Computed values

Formula; Symmetry; System; Theory; Remark; Result
PtPd3Ni2Si3 (010); No. 38; 10.6 Å film; DFT-PBEsol; -; "average distance from each atom to its closest neighbor 2.335 angstrom; slab thickness d between the centres of the outermost atoms 9.366 angstrom; shortest interatomic distance 2.273 angstrom"
NiFe (001); No. 66; 6.2 Å film; DFT-PBE; -; "average distance from each atom to its closest neighbor 2.416 angstrom; slab thickness d between the centres of the outermost atoms 4.831 angstrom; shortest interatomic distance 2.373 angstrom"
ordered Cd0.75Zn0.25O (010); No. 12; 6.6 Å film; DFT-PBE; -; "average distance from each atom to its closest neighbor 2.105 angstrom; slab thickness d between the centres of the outermost atoms 5.240 angstrom; shortest interatomic distance 1.947 angstrom"
tin(IV) oxide (0001); No. 154; 8.5 Å film; DFT-PBE; -; "average distance from each atom to its closest neighbor 1.976 angstrom; slab thickness d between the centres of the outermost atoms 6.115 angstrom; shortest interatomic distance 1.940 angstrom"
alpha-Ga2O3; R-3c; (0001) surface, 11.2 Å film; DFT-r2SCAN; -; "average distance from each atom to its closest neighbor 1.887 angstrom; slab thickness d between the centres of the outermost atoms 9.243 angstrom; shortest interatomic distance 1.779 angstrom"
PtPdSe2S2; No. 7; atomically thin sheet, 2 layers; rev-vdW-DF2; -; "average distance from each atom to its closest neighbor 2.306 angstrom; thickness d from the bottommost to the topmost atom 13.34 angstrom"
boron monophosphide; No. 194; atomically thin sheet, 4 layers; rVV10; -; "average distance from each atom to its closest neighbor 1.858 angstrom; thickness d from the bottommost to the topmost atom 11.16 angstrom; mean interlayer d-spacing 3.720 angstrom"
Zr2N (001); No. 136; 8.2 Å film; DFT-r2SCAN; -; "average distance from each atom to its closest neighbor 2.171 angstrom; slab thickness d between the centres of the outermost atoms 6.391 angstrom; shortest interatomic distance 2.071 angstrom"
orthorhombic platinum monosilicide (001); -; 11.9 Å film; DFT-PBEsol; -; "average distance from each atom to its closest neighbor 2.405 angstrom; slab thickness d between the centres of the outermost atoms 10.82 angstrom; shortest interatomic distance 2.368 angstrom"
CoCuSi2 (100); No. 31; 6.8 Å film; DFT-PBEsol; -; "average distance from each atom to its closest neighbor 2.250 angstrom; slab thickness d between the centres of the outermost atoms 5.101 angstrom; shortest interatomic distance 2.207 angstrom"
Si2CGe (11-20); No. 156; 3.4 Å film; DFT-PBEsol; -; "average distance from each atom to its closest neighbor 1.927 angstrom; slab thickness d between the centres of the outermost atoms 2.881 angstrom; shortest interatomic distance 1.771 angstrom"
tetragonal barium tin tetrafluoride; -; atomically thin sheet, 1 layer; PBE+D3(BJ); -; "average distance from each atom to its closest neighbor 2.348 angstrom; thickness d from the bottommost to the topmost atom 8.297 angstrom; lattice parameter a 4.407 angstrom"
ScSbSe2Te; No. 160; atomically thin sheet, 2 layers; PBE+D3(BJ); -; "average distance from each atom to its closest neighbor 2.803 angstrom; thickness d from the bottommost to the topmost atom 16.39 angstrom; mean interlayer d-spacing 9.623 angstrom"
diiron trisulfide (0001); No. 167; 9.1 Å film; DFT-PBEsol; doubtful; "average distance from each atom to its closest neighbor 2.146 angstrom; slab thickness d between the centres of the outermost atoms 8.358 angstrom; shortest interatomic distance 2.057 angstrom"
SrCaPCl (110); No. 123; 12.1 Å film; DFT-r2SCAN; -; "average distance from each atom to its closest neighbor 2.879 angstrom; slab thickness d between the centres of the outermost atoms 9.424 angstrom; shortest interatomic distance 2.879 angstrom"
MoReS4; No. 12; atomically thin sheet, 1 layer; PBE+D3(BJ); -; "average distance from each atom to its closest neighbor 2.389 angstrom; thickness d from the bottommost to the topmost atom 3.310 angstrom; lattice parameter a 3.097 angstrom; cell parameter along the b axis 5.488 angstrom"
Mg2ZnSTe2; P3m1; (11-20) surface, 8.7 Å film; DFT-PBE; -; "average distance from each atom to its closest neighbor 2.546 angstrom; slab thickness d between the centres of the outermost atoms 7.413 angstrom; shortest interatomic distance 2.331 angstrom"
TaW (100); No. 65; 4.8 Å film; DFT-r2SCAN; -; "average distance from each atom to its closest neighbor 2.642 angstrom; slab thickness d between the centres of the outermost atoms 2.860 angstrom; shortest interatomic distance 2.616 angstrom"
PtCuSn2 (010); No. 58; 10.7 Å film; DFT-PBE; -; "average distance from each atom to its closest neighbor 2.677 angstrom; slab thickness d between the centres of the outermost atoms 9.282 angstrom; shortest interatomic distance 2.656 angstrom"
hexagonal PtSn (11-20); -; 4.1 Å film; DFT-PBEsol; -; "average distance from each atom to its closest neighbor 2.685 angstrom; slab thickness d between the centres of the outermost atoms 2.947 angstrom; shortest interatomic distance 2.685 angstrom"
Ga2NAs (11-20); No. 160; 5.5 Å film; DFT-PBE; -; "average distance from each atom to its closest neighbor 2.065 angstrom; slab thickness d between the centres of the outermost atoms 4.591 angstrom; shortest interatomic distance 1.889 angstrom"
orthorhombic MgSiN2; Pna21; (100) surface, 7.9 Å film; DFT-PBEsol; -; "average distance from each atom to its closest neighbor 1.766 angstrom; slab thickness d between the centres of the outermost atoms 6.346 angstrom; shortest interatomic distance 1.647 angstrom"
zirconium disilicide (001); No. 63; 3.7 Å film; DFT-PBEsol; -; "average distance from each atom to its closest neighbor 2.487 angstrom; slab thickness d between the centres of the outermost atoms 2.061 angstrom; shortest interatomic distance 2.356 angstrom"
Co2NiSi6 (100); No. 139; 5.7 Å film; DFT-PBE; -; "average distance from each atom to its closest neighbor 2.304 angstrom; slab thickness d between the centres of the outermost atoms 3.806 angstrom; shortest interatomic distance 2.283 angstrom"
TiVO4; Cmmm; (010) surface, 6.5 Å film; DFT-PBEsol; -; "average distance from each atom to its closest neighbor 1.834 angstrom; slab thickness d between the centres of the outermost atoms 5.848 angstrom; shortest interatomic distance 1.765 angstrom"
VMoN2 (11-20); No. 187; 5.7 Å film; DFT-PBEsol; -; "average distance from each atom to its closest neighbor 1.978 angstrom; slab thickness d between the centres of the outermost atoms 4.232 angstrom; shortest interatomic distance 1.899 angstrom"
dicobalt germanide (010); No. 62; 7.6 Å film; DFT-PBEsol; -; "average distance from each atom to its closest neighbor 2.353 angstrom; slab thickness d between the centres of the outermost atoms 6.062 angstrom; shortest interatomic distance 2.321 angstrom"
CoCu2; I4/mmm; (001) surface, 5.5 Å film; DFT-PBEsol; -; "average distance from each atom to its closest neighbor 2.449 angstrom; slab thickness d between the centres of the outermost atoms 3.558 angstrom; shortest interatomic distance 2.449 angstrom"
In2Ga3As5; R3m; (11-20) surface, 4.1 Å film; DFT-PBEsol; -; "average distance from each atom to its closest neighbor 2.458 angstrom; slab thickness d between the centres of the outermost atoms 2.897 angstrom; shortest interatomic distance 2.396 angstrom"
ZrSiC2 (11-20); No. 160; 8.3 Å film; DFT-PBE; -; "average distance from each atom to its closest neighbor 1.946 angstrom; slab thickness d between the centres of the outermost atoms 7.017 angstrom; shortest interatomic distance 1.823 angstrom"
AuCu; -; slab cut parallel to the (110) plane, about 10 Å thick, with Ti for the outermost Au; DFT-PBEsol; -; "average distance from each atom to its closest neighbor 2.606 angstrom; separation between a replacement atom and the closest atom in the rest of the thin film 2.627 angstrom"
TiGeSi (010); No. 43; 4.3 Å film; DFT-PBEsol; -; "average distance from each atom to its closest neighbor 2.476 angstrom; slab thickness d between the centres of the outermost atoms 2.664 angstrom; shortest interatomic distance 2.459 angstrom"